- Tl4CdZn5Te8 [C2], temperature: 300: r2SCAN lattice thermal conductivity κ_L in the c direction at room temperature from the phonon BTE with the r2SCAN functional 0.49 W/(m K)
- Ba3 O6 Y2 [#139]: r2SCAN bulk modulus B 91 GPa
- B8 Mn1 Ti3 [#191]: r2SCAN, at 300 K with vibrations equilibrium volume at room temperature (r2SCAN + phonons) 8.44 Å³ per atom
- Al2 Y1 Zn10 [#69]: r2SCAN ρ_calc 6.57 g/cm³, E_compound − E_competing phases 22 meV atom⁻¹, cohesive energy (E_coh) 2.19 eV/atom, N(E_F) 0.22 per eV per atom
- Hf1 Mg1 Os4 Sc4 [#83]: r2SCAN ρ_calc 10.87 g/cm³, E_compound − E_competing phases 47 meV atom⁻¹, cohesive energy (E_coh) 6.08 eV/atom, N(E_F) 0.46 per eV per atom
- rhenium monosilicide (ReSi) [#187], (112̄1) slab: r2SCAN surface energy 2.4 J/m^2
- Ca2 Cs2 Mo2 O12 Rb1 V1 [#15], temperature: 300: Boltzmann equation in the hybrid HSE06 average lattice thermal conductivity at room temperature (HSE06) 0.70 W/(m K), smallest eigenvalue of κ_lat (HSE06, phonon BTE, T = 300 K) 0.56 W/(m K), lattice thermal conductivity anisotropy ratio κ_max/κ_min at room temperature (BTE, HSE06) 1.53, HSE06-BTE average phonon linewidth normalized by frequency at room temperature 5.64 %, relative weight of the Wigner coherence term in κ_lat at room temperature (BTE with the HSE06 hybrid functional) 51.46 %
- Cs2 I1 Rb1 S4 Si1 Sr1 [#14]: r2SCAN total magnetic moment per atom 0.0 Bohr magnetons per atom
- B4 Re1 W1 [#187]: r2SCAN, with independent particles film extinction coefficient at 193 nm 2.29, refractive index n of the film at 193 nm 2.24, thickness for OD 3 at 193 nm 45 nm
- Be2 Co1 Ga1 Lu2 O8 [#14], temperature: 300: r2SCAN lattice thermal conductivity κ_L in the c direction at room temperature from the phonon BTE with the r2SCAN functional 8.96 W/(m K)
- MgNi3O7 [P-1], (-111) surface, no spin: r2SCAN (remark: may be polar) surface energy 1.1 J/m^2
- C3 Ca2 [#220]: r2SCAN total magnetic moment per atom 0.0 Bohr magnetons per atom
- Fe2Co3NiAlSi [R3m]: r2SCAN heat of formation -0.4 eV/atom
- B1 O4 W1 [#38]: r2SCAN bulk modulus B 190 GPa
- TaW2B [I41/amd]: r2SCAN elastic shear modulus 188 GPa, Young's modulus E 470 GPa
- La1 O6 Sb1 Sn1 [#149]: r2SCAN elastic shear modulus 58 GPa, Young's modulus E 153 GPa
- LaAcO2Te [Pmmn]: r2SCAN+rVV10 volume 23 Å³ per atom
- In3 K2 Na2 O8 Sc1 [#166]: r2SCAN heat of formation -2.1 eV/atom
- Co1 Li3 O8 Ta2 [#12]: r2SCAN+rVV10 elastic shear modulus 59 GPa, Young's modulus E 150 GPa
- H1 N2 Nb2 Sc1 [#164]: r2SCAN elastic shear modulus 136 GPa, Young's modulus E 346 GPa
- Zr3TiN4 [C2/m]: anisotropic Eliashberg theory in r2SCAN T_c (anisotropic Eliashberg, r2SCAN, any SOC correction included) 13.0 K
- I2 La1 Se4 Sr2 Y2 [#156]: r2SCAN+rVV10 ρ_calc 5.29 g/cm³, E_compound − E_competing phases 54 meV atom⁻¹, cohesive energy (E_coh) 4.84 eV/atom, N(E_F) 0.39 per eV per atom
- Se1 Te2 [#18]: r2SCAN bulk modulus B 10 GPa
- C3 Ti1 W2 [#164]: r2SCAN computed band gap 0.0 eV